crystal; symmetry; case; method; result
tetragonal CoNi6Ga; P4/mmm; -; r2SCAN; "density of states within about 0.2 eV of the Fermi level 0.711 states/eV per atom; spin polarisation near the Fermi level -64.25 %; largest spin moment on one atom 2.086 μB"
monoclinic KOsOBr4; C2/m; -1.6% uniaxial strain along [001]; vdW-DF-cx; density of states within about 0.2 eV of the Fermi level 0.899 states/eV per atom
Pt3Cu4; R3m; -1% biaxial strain in the (0001) plane; HSE12s; calculated band gap 0.00 eV
trigonal W2Mo2S5Te3; P3m1; -; PET-OMat-S+D3(BJ) (machine-learned potential); bulk modulus 61 GPa